Compound & Case & Functional & Remark & Result \\
\hline
pristine TiN(100) & reaction MoCl5 → MoCl4* + Cl* at a full inhibitor layer of diethyl disulfide (bound by Et2S2 → 2 C2H5S*; 2.8 per nm²), 1.78 nm² cell & optB88-vdW//r2SCAN+rVV10 & not checked against measurements; the top may be a constrained point on the way into the layer & transition-state energy (relative to the separated reactants) -0.83 eV; shift of the transition-state energy by the inhibitor (inhibited less uninhibited surface, each at its best site) 4.24 eV \\
bare Ru(0001) slab & reaction C8H10N* + H2 → PhNMe2 + H* at a full inhibitor layer of N,N-dimethylaniline (bound by PhNMe2 → C8H10N* + ½ H2; 1.9 per nm²), 1.57 nm² cell & optB88-vdW//r2SCAN+rVV10 & r2SCAN+rVV10 missed its lab check on layers' densities and losses & reaction energy (from the separated reactants to the adsorbed products) -0.64 eV; reaction energy (from the separated reactants to the separated products) 1.28 eV; desorption energy of the gaseous product 1.93 eV \\
amorphous HfO$_{2}$ with no terminating surface groups & reaction Ru(dmbd)(CO)3 → Ru(dmbd)(CO)2* + CO (Ru(dmbd)(CO)3 = tricarbonyl(2,3-dimethylbutadiene)ruthenium), 1.19 nm² cell, gas at 10 Pa & transition-state theory on optB88-vdW//r2SCAN+rVV10 & r2SCAN+rVV10 missed its lab check on sticking probabilities; a lower path may exist; one patch of a glass that a learned potential made & Arrhenius activation energy of the reaction from the adsorbed state (250 °C) 1.24 eV; log10 of the rate constant of the reaction from the adsorbed state in s⁻¹ (250 °C) 0.2; log10 of the reverse rate constant in s⁻¹ (250 °C) 9.8; log10 of the reaction probability per collision (250 °C) -7.1 \\
bare W(110) slab & reaction [C8H17S]* + Hf(NMe2)4 → NMe2* + [C8H17S]Hf(NMe2)3 (Hf(NMe2)4 = tetrakis(dimethylamido)hafnium) at a full inhibitor layer of 1-octanethiol (bound by OctSH → C8H17S* + ½ H2; 6.1 per nm²), less one molecule per cell,, 1.48 nm² cell & r2SCAN+rVV10 & not checked against measurements; an inhibitor lifts off the surface, over an unknown barrier; from a constrained structure, not a true saddle & transition-state energy (relative to the separated reactants) 5.67 eV; activation barrier (from the adsorbed state) 6.24 eV \\